Relaxed structures from a DFT study of the reaction Ti* + 2 Ga(CH3)3(g) → [2 Ga in Ti's place, with 2 CH3 adsorbed]* + Ti(CH3)4(g) at a top Ti atom (originally bonded to 5 O) on bare anatase TiO2(101)

They can include metastable forms and reference structures, such as a clean host or a free molecule. Learned potentials proposed many of the starting structures, and made any amorphous part.

A slab (C2Ga2H6O128Ti63), relaxed in r2SCAN+rVV10 with the first 48 atoms held:
201
Lattice="12.7285 0 0 -3.7716 12.1569 0 0 0 32.5" pbc="T T F"
O 11.499 0.903 6
O 6.255 2.423 6
O 1.01 3.942 6
O 8.494 5.462 6
O 3.249 6.982 6
O -1.995 8.501 6
O 5.488 10.021 6
O 0.244 11.54 6
O 8.688 0.63 6.66
O 3.443 2.15 6.66
O 10.927 3.67 6.66
O 5.682 5.189 6.66
O 0.438 6.709 6.66
O 7.922 8.229 6.66
O 2.677 9.748 6.66
O -2.568 11.268 6.66
Ti 2.732 0.33 6.878
Ti 10.216 1.849 6.878
Ti 4.971 3.369 6.878
Ti -0.273 4.889 6.878
Ti 7.211 6.408 6.878
Ti 1.966 7.928 6.878
Ti 9.45 9.448 6.878
Ti 4.205 10.967 6.878
Ti 12.449 0.203 7.408
O 1.151 1.494 7.402
Ti 7.205 1.722 7.408
O 8.635 3.014 7.402
Ti 1.96 3.242 7.408
O 3.39 4.533 7.402
Ti 9.444 4.762 7.408
O -1.854 6.053 7.402
Ti 4.199 6.281 7.408
O 5.63 7.573 7.402
Ti -1.045 7.801 7.408
O 0.385 9.092 7.402
Ti 6.439 9.32 7.408
O 7.869 10.612 7.402
Ti 1.194 10.84 7.408
O 2.624 12.132 7.402
O 10.98 1.286 8.378
O 5.735 2.806 8.378
O 0.491 4.326 8.378
O 7.974 5.845 8.378
O 2.73 7.365 8.378
O -2.515 8.884 8.378
O 4.969 10.404 8.378
O -0.276 11.924 8.378
O 7.551 1.469 9.45
O 2.302 2.991 9.441
O 4.547 6.035 9.447
O -3.709 12.106 9.441
O 9.787 4.509 9.452
O -0.701 7.549 9.456
O 6.78 9.063 9.456
O 1.541 10.582 9.459
Ti 11.387 0.988 10.32
Ti 6.141 2.508 10.317
Ti 0.898 4.029 10.321
Ti 8.382 5.552 10.326
Ti 3.132 7.072 10.32
Ti -2.11 8.581 10.325
Ti 5.373 10.099 10.329
Ti 0.15 11.608 10.316
O 4.705 1.224 10.374
O -0.543 2.744 10.382
O 6.943 4.264 10.38
O 1.692 5.787 10.381
O 9.176 7.303 10.384
O 3.933 8.82 10.393
O -1.309 10.337 10.376
O 6.172 11.862 10.379
O 2.372 0.594 10.92
O 9.862 2.113 10.934
O 4.615 3.634 10.91
O -0.631 5.152 10.923
O 6.856 6.672 10.944
O 1.608 8.188 10.946
O 9.089 9.709 10.921
O 3.848 11.23 10.939
Ti 8.435 0.814 10.984
Ti 3.187 2.33 10.97
Ti 10.669 3.86 10.985
Ti 5.425 5.376 10.977
Ti 0.177 6.898 10.997
Ti 7.66 8.427 10.998
Ti 2.421 9.935 11.042
Ti -2.815 11.457 10.967
O 12.248 0.352 11.837
O 7 1.88 11.847
O 1.761 3.4 11.84
O 3.99 6.424 11.842
O 0.978 11.002 11.847
O 9.243 4.922 11.851
O -1.263 7.948 11.856
O 6.233 9.478 11.852
O 3.547 2.099 12.928
O 5.759 5.114 12.949
O -2.487 11.18 12.93
O 8.778 0.571 12.955
O 11.022 3.624 12.955
O 0.501 6.625 12.964
O 8.013 8.182 12.985
O 2.744 9.696 12.98
Ti 12.606 0.105 13.791
Ti 7.332 1.624 13.789
Ti 2.109 3.138 13.796
Ti 9.586 4.67 13.813
Ti 4.328 6.187 13.792
Ti -0.908 7.7 13.822
Ti 6.568 9.209 13.841
Ti 1.372 10.707 13.82
O 5.93 0.328 13.86
O 0.68 1.846 13.852
O 8.158 3.371 13.869
O 2.925 4.875 13.893
O 10.39 6.41 13.92
O 5.14 7.928 13.859
O -0.092 9.436 13.864
O 7.398 10.964 13.878
O 11.086 1.225 14.38
Ti 4.386 1.432 14.44
O 5.835 2.734 14.427
O 0.592 4.248 14.412
O 8.067 5.783 14.405
O 2.807 7.283 14.374
O 5.07 10.34 14.448
Ti -1.604 10.579 14.443
O -0.193 11.863 14.355
Ti -0.851 2.973 14.467
Ti 6.634 4.494 14.457
Ti 1.385 6.009 14.484
Ti 8.853 7.549 14.512
O -2.421 8.813 14.458
Ti 5.89 12.079 14.455
Ti 3.657 9.016 14.608
O 2.983 2.458 15.326
O -2.991 11.626 15.325
O 8.224 0.965 15.358
O 10.459 3.985 15.357
O 5.251 5.576 15.355
O -0.003 7.072 15.366
O 7.4 8.552 15.392
O 2.173 10.137 15.402
O 4.779 1.076 16.386
O -0.434 2.667 16.419
O 7.048 4.22 16.401
O 1.773 5.692 16.423
O 3.917 8.703 16.393
O -1.14 10.305 16.403
O 6.336 11.87 16.393
O 9.18 7.239 16.465
Ti 8.54 0.73 17.289
Ti 3.369 2.192 17.349
O 4.149 3.943 17.289
Ti 5.508 5.253 17.332
Ti 2.716 9.705 17.317
O 8.62 10.114 17.266
Ti -2.592 11.334 17.348
O 1.919 0.927 17.363
O 9.4 2.44 17.448
Ti 10.808 3.759 17.386
O -1.139 5.511 17.38
Ti 0.319 6.778 17.386
O 3.415 11.537 17.415
Ti 7.71 8.321 17.494
O 1.225 8.495 17.509
O 6.257 7.135 17.608
Ti 7.225 11.307 17.839
Ti 5.559 0.511 17.879
Ti 0.345 2.131 17.919
Ti 7.782 3.638 17.904
Ti 2.505 5.084 17.933
Ti 10.021 6.69 17.918
Ti -0.367 9.711 17.902
O 7.087 1.787 18.061
O 9.315 4.852 18.133
O -1.153 7.896 18.085
O 12.408 0.31 18.219
O 1.885 3.269 18.175
O 1.114 10.9 18.172
O 4.007 6.176 18.263
O 6.585 9.626 18.563
O 4.321 1.52 18.764
O -0.938 3.075 18.794
O 6.479 4.549 18.765
O 1.212 6.012 18.804
O 8.758 7.645 18.841
O -1.699 10.613 18.772
O 5.676 12.044 18.79
Ga 4.909 7.671 18.939
O 3.842 9.272 18.87
Ga 5.134 10.413 19.629
H 5.991 6.327 20.727
C 5.591 7.342 20.734
H 6.397 8.024 21
H 4.797 7.411 21.477
C 5.132 10.675 21.544
H 4.598 11.6 21.764
H 6.157 10.778 21.902
H 4.652 9.847 22.058
